We ran GGA-PBEsol on trigonal Pd1 Pt2 Sn6 (space group P-3m1, #164) (remark: without LO-TO splitting) and found that its highest Γ-point phonon frequency is 153 cm^-1.

We ran rVV10 on rhombohedral Br6 Tl2 Zr1 (space group R-3, #148) (remark: without LO-TO splitting) and found that its highest Γ-point phonon frequency is 214 cm^-1.